At the DFT (LDA) level, a neutral O vacancy (site 1 of 2) in CsCo3O6 (C2/m) (30-atom cell) (remark: doubtful: the smearing may have much effect on the result) shows a spin polarisation near the Fermi level of -32.35 %, a net spin moment of the cell of 4.555 μB and a largest spin moment on one atom of 0.509 μB. At the HSE03 level, tetragonal SrSeO4 (I41/a) shows a computed band gap of 5.6 eV. According to DFT (LDA), monoclinic Cd3ZnS3Te (Pm) has a computed band gap of 0.9 eV. According to DFT-HSE06, the (010) surface of IrIn2BiO8 (Cmmm) (6.9 Å film) (remark: not the ground state) has a largest spin moment on one atom of 0.971 μB. At the rMS-RPBEl level, V_{Pt}^{×} in tetragonal Mg3Pt2Au (P4/mmm) (54 atoms per supercell) shows a density of states within about 0.4 eV of the Fermi level of 0.260 states/eV per atom. According to DFT-HSE06, D019 La3Al (remark: doubtful: it includes the strain energy of another functional's geometry) has a formation energy of -0.3 eV per atom. According to DFT-PBEsol, monoclinic Li2HfZr3N6 (Cm) (remark: doubtful: it relaxed to a cell whose proportions differ from the given one's by over 8%) has a formation energy of -1.6 eV per atom. According to DFT-PBEsol, tetragonal Zr4CuGa (I422) has a computed band gap of 0.0 eV. At the DFT-PBEsol level, the (10-10) hexagonal ScAgGe surface (P-62m) (thickness t = 19.7 Å) shows a surface energy of 1.5 J/m². At the DFT-PBEsol level, the (101) tetragonal RuRh2Ga3 surface (P4/mmm) (thickness t = 8.5 Å) shows a surface energy of 2.3 J/m². According to DFT-r2SCAN, In_{Sc}^{×} (site 1 of 4) in monoclinic Sc4InAl2N7 (Cm) (supercell size: 42 atoms, reference: pure elements) has a formation energy of 4.8 eV. At the rVV10 level, triclinic NiV2F12 (P-1) shows a bulk modulus of 24 GPa.